First-principles data

[DFT-HSE06] Hf3S5Se, sheet, biaxially strained in plane by +0.75%: electron affinity = 4.81 eV
[DFT (LDA)] SnNiCu2 in Pm, monoclinic, strained +3% in shear between [001] and [010]: mean distance to the nearest neighbour = 2.541 Å, shortest distance from Ni to its first shell of neighbours = 2.523 Å, longest distance from Ni to its first shell of neighbours = 2.802 Å
[DFT (LDA)] ZnTe in P63mc, hexagonal: computed band gap = 1.32 eV [expt.: ZnTe (cubic, F-43m): band gap 2.26 eV (300 K)]
[SevenNet-l3i5 (machine-learned potential)] TaLuO4 in Cmmm, orthorhombic: lowest optical phonon at the zone centre (negative if imaginary) = -92.94 cm⁻¹
[DFT (LDA)] Ge2Sc2Te5 in P-3m1, trigonal: elastic constant C13 = 21.77 GPa, elastic constant C33 = 61.78 GPa, elastic constant C44 = 19.97 GPa
[DFT-PBE] SnGeSi4N8 in Pm, +0.8% biaxial strain in the (001) plane: volume = 12.0 Å³ per atom
[DFT-PBEsol] Mg3S2Se in I-4m2, tetragonal: computed band gap = 2.85 eV
[DFT-PBE] A15 Cr3Si, strained +2.25% in shear between [110] and [001]: density of states within about 0.2 eV of the Fermi level = 0.686 states/eV per atom
[HSE06@PBE] zincblende ZnS in F-43m, cubic, biaxially strained by -0.5% in the (001) plane: computed band gap = 3.42 eV [expt.: unstrained ZnS (sphalerite, F-43m): band gap 3.54 eV (298 K)]
[DFT-PBEsol] GaScYN3 in P3m1, trigonal: hole mass (harmonic mean over directions) = 0.625 m_e
[MACE-MPA-0 (machine-learned potential)] Mn4SSeTe2 in R3m, rhombohedral: lowest optical phonon at the zone centre (negative if imaginary) = 31.35 cm⁻¹
[DFT-r2SCAN] Ba3AsPO8 in R3m, +4.5% uniaxial strain along [0001], other dimensions held: mean electron mass = 0.50 electron masses
[DFT-PBEsol] Zr2LaNaO6 in Imm2, orthorhombic, under uniaxial strain of +1% in the [010] direction (remark: without LO-TO splitting): top optical phonon = 779 cm⁻¹
[DFT-PBE] ZnCd3Se2Te2 in P3m1, trigonal, under uniaxial strain of -4.5% in the [0001] direction: mean transverse strain = 1.512 %
[DFT-PBEsol] TaHfC2 in P4/mmm, tetragonal (remark: without LO-TO splitting): top optical phonon = 638 cm⁻¹
[PBE+U] Ni4MgO6 in Cmcm, orthorhombic: lattice constant a = 2.915 Å, lattice constant b = 9.745 Å, lattice constant c = 14.71 Å
[DFT-PBE] SrMn4Cu4As4 in I4/m: volume = 17.0 Å³ per atom
[DFT-PBE] Ga5AlN6 in P3m1, -3.6% biaxial strain in the (10-10) plane: volume = 11.0 Å³ per atom
[SevenNet-l3i5 (machine-learned potential)] PbZnEr in F-43m, cubic, biaxially strained by +1.5% in the (001) plane (remark: not the ground state): volume = 24.9 Å³ per atom
[rev-vdW-DF2] WTiAg2S6 in R3, rhombohedral: mean electron mass = 0.60 electron masses
[Stillinger-Weber (force field)] CdZnS2 in P-4m2: volume = 22.2 Å³ per atom
[PBEsol+SOC] ordered CdS0.5Se0.5 in P4/mmm, tetragonal, uniaxially strained by +1.6% along [001], zero transverse strain: lowest optical phonon at the zone centre (negative if imaginary) = 38.40 cm⁻¹
[DFT-PBEsol] CuPt-ordered In0.5Ga0.5Sb, under uniaxial strain of -2% in the [11-20] direction: mean transverse strain = 0.532 %
[DFT (LDA)] MnFeB in Fmmm, orthorhombic (remark: doubtful: it includes the strain energy of another functional's geometry): energy of formation = -0.38 eV per atom